Crystal	Symmetry	System	experiment	Method	Remark	Result
(010) YbFeGe surface	C2/m	8.2 Å film	-	PBEsol	-	spin polarisation near the Fermi level -35.04 %; highest spin moment of any atom 1.787 μB
La6AsP2Te3	P-1	neutral interstitial phosphorus (P_i), 36-atom cell	-	HSE06	-	density of states N(E) averaged over approximately E_F ± 0.4 eV 0.337 states/eV per atom
Ni2B (dinickel boride)	I4/mcm	hafnium on the nickel site (Hf_Ni), 1 in 16	-	r²SCAN+rVV10	-	ΔE_sub -0.01 eV
Pd (palladium)	Fm-3m	arsenic at a substitutional site (As_Pd), 1 in 27	-	PBEsol	-	ΔE_sub -1.27 eV
SrWO4 (strontium tungstate)	C2/c	rhenium on the tungsten site (Re_W), 1 in 4	-	PBEsol	-	ΔE_sub 3.19 eV
InGa3Se3S	-	neutral sulfur-site vacancy (V_S) in a sheet, 48-atom cell, from the pure elements	-	optB88-vdW	doubtful: it includes the strain energy of another functional's geometry	E_f 3.09 eV
Sr2Mn2SnO8	C2/m	-	-	HISS	-	highest spin moment of any atom 2.800 μB
(11-20) Ti2GaC surface	R-3m	7.6 Å film	-	r²SCAN+SOC	-	work function Φ 3.25 eV
K2BaCuN6O12	Fmmm	neutral nitrogen-site vacancy (V_N) (site 2 of 3), 44-atom cell, from the pure elements	-	MACE-MPA-0 (machine-learned potential)	-	E_f 0.99 eV
Cd8SSe2Te5	Pmm2	-	-	r2SCAN	-	length of lattice vector a 4.511 Å; unit-cell edge length b 18.12 Å; lattice parameter c 6.318 Å
(010) Cs2Cd2SnTe4 surface	C2/m	4.6 Å film	-	HSE06	-	surface energy per unit area 0.20 J/m^2
Ba4Al4P4ON	Cmmm	-	-	PBEsol	-	E_f -1.06 eV/atom
(110) Pd5Ag3 surface	Fmmm	9.1 Å film	-	EAM (force field)	-	surface energy per unit area 1.26 J/m^2
(010) K3LaF6 surface	C2/m	10.0 Å film	-	HISS+SOC	-	calculated band gap E_g 8.00 eV
Zn3HgS4	P63mc	-	-	vdW-DF2	doubtful: it includes the strain energy of another functional's geometry	mixing energy relative to ZnS and HgS in the P63mc structure 15.74 meV per atom
Nb8AsP7	Amm2	neutral niobium-site vacancy (V_Nb) (site 4 of 6), 32-atom cell	-	r2SCAN	-	average displacement of first-nearest-neighbor atoms away from the defect site -0.002 Å; maximum host-atom displacement Δr_max 0.103 Å
Nb15In	Pm-3m	neutral oxygen at an interstitial site (O_i), 32-atom cell, In-rich	-	r2SCAN	-	E_f -3.70 eV
Ta2AuAl	P4/mmm	-	-	BEEF-vdW	-	V/N 17.2 Å3/atom
Ca2Pb4Te2Se3S	Pmmm	-	-	N12-SX	-	median optical transition energy 3.581 eV
VP4 (vanadium tetraphosphide)	C2/m	(001) face, 19.5 Å film	-	r2SCAN	-	surface energy per unit area 1.45 J/m^2
YZrZn4	F-43m	neutral Zr vacancy, 24-atom cell	-	r²SCAN+SOC	-	density of states N(E) averaged over approximately E_F ± 0.4 eV 0.757 states/eV per atom
BaSr2Fe3O9	P-3m1	-	-	PET-OMat-S (machine-learned potential)	-	Voigt–Reuss–Hill shear modulus 81.67 GPa; E_VRH 200.3 GPa; largest normal-mode wavenumber at the simulation cell's Brillouin-zone center 492.0 cm⁻¹; mixing energy relative to BaFeO3 and SrFeO3 in the Pm-3m structure 6.195 meV per atom; Voigt-Reuss-Hill Poisson ratio ν_VRH 0.226; polycrystalline longitudinal sound velocity 6.406 km/s
Fe4RhPt	P2/m	-	-	PBEsol+DMFT	-	max. long-lived d moment (PM state) 2.483 μB; largest instantaneous d-shell magnetic moment 2.740 μB
CdBr2 (cadmium bromide)	R-3m	2D form, 2 layers	-	HSE06+D3	-	ionization potential (IP) 8.09 eV
ZrFe12	Immm	neutral nitrogen at an interstitial site (N_i), 26-atom cell, Fe-rich	-	vdW-DF-C09	doubtful: it includes the strain energy of another functional's geometry	E_f -2.47 eV
Sc2HfIr9	P4/mmm	neutral boron at an interstitial site (B_i), 24-atom cell, from the pure elements	-	TM	doubtful: it includes the strain energy of another functional's geometry	E_f -1.71 eV
RuO2 (ruthenium dioxide)	Pa-3	selenium on the ruthenium site (Se_Ru), 25% Se	-	PBEsol	-	density of states N(E) averaged over approximately E_F ± 0.4 eV 0.609 states/eV per atom
thortveitite-type calcium pyroarsenate	-	-	-	PBEsol	-	calculated largest eigenvalue gap in the neighborhood of the Fermi level 3.641 eV; calculated HOMO-LUMO energy gap ΔE_HL 3.641 eV
(11-20) AlB2-type chromium diboride surface	-	5.9 Å film	CrB2 (P6/mmm): work function = 3.36 eV	LDA	-	work function Φ 5.82 eV
(11-20) Hf3C2 surface	R-3m	4.9 Å film	-	HSE06	-	calculated band gap E_g 0.00 eV
Y3ScIn4N8	Cm	lead on the indium site (Pb_In) (site 3 of 4), 1 in 8	-	r2SCAN	-	ΔE_sub 2.13 eV
NaCl-type tin telluride	-	sulfur on the tellurium site (S_Te), 6.25% S	undoped SnTe (Fm-3m): band gap = 0.3 eV (0 K)	r2SCAN	-	calculated largest eigenvalue gap in the neighborhood of the Fermi level 0.204 eV